{"compound": "Sn2GeSiO8", "space_group": "Imm2", "system": "(010) surface, 9.7 Å film", "method": "WC", "computed band-gap energy [eV]": 0.9}
{"compound": "SnFe₂Ba₃O₉", "space_group": "P-3m1, No. 164", "method": "PBEsol", "computed band-gap energy [eV]": 0.0}
{"compound": "CuAg₅", "system": "slab cut parallel to the (010) plane, about 8 Å thick ({11-20} on the underlying hexagonal axes), with Cd for the outermost Ag", "method": "r²SCAN", "computed band-gap energy [eV]": 0.0}
{"compound": "AuPd₂Pt", "space_group": "R-3m, No. 166", "system": "(11-20) facet, 11.1 Å film", "method": "HSE06", "computed band-gap energy [eV]": 0.0}
{"compound": "VNbTa₃", "space_group": "C2/m, No. 12", "system": "(100) facet, 19.8 Å film", "method": "HSE12s", "computed band-gap energy [eV]": 0.0}
{"compound": "InNiLa", "space_group": "P-62m, No. 189", "system": "(10-10) facet, 19.2 Å film", "method": "HSE06", "computed band-gap energy [eV]": 0.0}
{"compound": "IrPtNi3Al5", "space_group": "P4mm", "method": "HSE06", "computed band-gap energy [eV]": 0.0}
{"compound": "BiRuAs", "space_group": "P2₁/c, No. 14", "system": "(010) facet, 9.7 Å film", "method": "HSE06", "computed band-gap energy [eV]": 0.0}
{"compound": "Ni₂Hf₃SiGe₃", "space_group": "Cm, No. 8", "method": "r²SCAN", "computed band-gap energy [eV]": 0.0}
{"compound": "TlNdS₂", "space_group": "R-3m, No. 166", "method": "HSE06", "computed band-gap energy [eV]": 2.2}
{"compound": "Pb2CdS3", "space_group": "Immm", "system": "(001) surface, 18.2 Å film", "method": "HSEsol", "computed band-gap energy [eV]": 1.1}
{"compound": "Bi₂SSe₂", "space_group": "Pnma, No. 62", "system": "(001) facet, 17.3 Å film", "method": "r²SCAN+rVV10", "computed band-gap energy [eV]": 1.2}
{"compound": "Hf₄O", "system": "slab cut parallel to the (010) plane, about 14 Å thick, with Sn for the outermost Hf", "method": "HSE12s", "computed band-gap energy [eV]": 0.0}
{"compound": "rhombohedral WS₂", "method": "HSE06+D3(BJ)", "computed band-gap energy [eV]": 1.6, "experiment": "optical gap 2.07 eV (3R)"}
{"compound": "LaYRuCu", "space_group": "F-43m", "system": "(110) surface, 12.2 Å film", "method": "optB86b-vdW", "computed band-gap energy [eV]": 0.0}
{"compound": "Ba5Bi2O2", "space_group": "C2/m", "system": "(010) surface, 11.1 Å film", "method": "HSE06", "computed band-gap energy [eV]": 0.4}
{"compound": "Lu2ZrO5", "space_group": "Cmcm", "system": "(001) surface, 10.7 Å film", "method": "r²SCAN+D3(BJ)", "computed band-gap energy [eV]": 3.6}
{"compound": "GaZnMg₄", "system": "slab cut parallel to the (110) plane, about 12 Å thick", "method": "HSE06", "computed band-gap energy [eV]": 0.0}
{"compound": "Nb₂TiAs", "space_group": "I-4, No. 82", "system": "(110) facet, 14.4 Å film", "method": "r²SCAN", "computed band-gap energy [eV]": 0.0}
{"compound": "Mg₃Ga", "space_group": "Pm-3m, No. 221", "method": "LAK", "computed band-gap energy [eV]": 0.0}
{"compound": "LuNaPo₂", "space_group": "R-3m, No. 166", "system": "(11-20) facet, 4.4 Å film", "method": "HSE06", "computed band-gap energy [eV]": 2.4}
{"compound": "TiNaS₂", "system": "slab cut parallel to the (11-20) plane, about 10 Å thick", "method": "PBEsol", "computed band-gap energy [eV]": 0.0}
{"compound": "HfIrNi", "space_group": "P21/m", "method": "HSE06", "computed band-gap energy [eV]": 0.0}
{"compound": "HgPbBaO₂Br₂", "space_group": "Cm, No. 8", "system": "(010) facet, 8.2 Å film", "method": "HISS+SOC", "computed band-gap energy [eV]": 4.1}
{"compound": "AuCu₂RuLa₄", "space_group": "Pmm2, No. 25", "method": "vdW-DF-cx", "computed band-gap energy [eV]": 0.0}
{"compound": "Ni₃Co₈", "space_group": "C2/m, No. 12", "method": "HSE06", "computed band-gap energy [eV]": 0.0}
{"compound": "Sc3CuAl2", "space_group": "P4/mmm", "system": "(101) surface, 6.1 Å film", "method": "HSE06", "computed band-gap energy [eV]": 0.0}
{"compound": "Rb2NaIrCl6", "space_group": "P-3m1", "system": "(11-20) surface, 10.5 Å film", "method": "HSEsol", "computed band-gap energy [eV]": 3.3}
{"compound": "Pd₃Mo", "space_group": "R-3m, No. 166", "system": "(11-20) facet, 11.0 Å film", "method": "HSE06", "computed band-gap energy [eV]": 0.0}
{"compound": "Hf5Ru4Co", "space_group": "P4/mmm", "system": "(110) surface, 9.1 Å film", "method": "BEEF-vdW", "computed band-gap energy [eV]": 0.0}
{"compound": "Cd₂AgCu₃Ge₂Te₈", "space_group": "C2, No. 5", "method": "r²SCAN", "remark": "doubtful: the gap is so narrow that the bands may be crossed or inverted", "computed band-gap energy [eV]": 0.1}
{"compound": "BiAgBa", "space_group": "P-6m2, No. 187", "system": "(11-20) facet, 12.2 Å film", "method": "N12-SX", "computed band-gap energy [eV]": 0.0}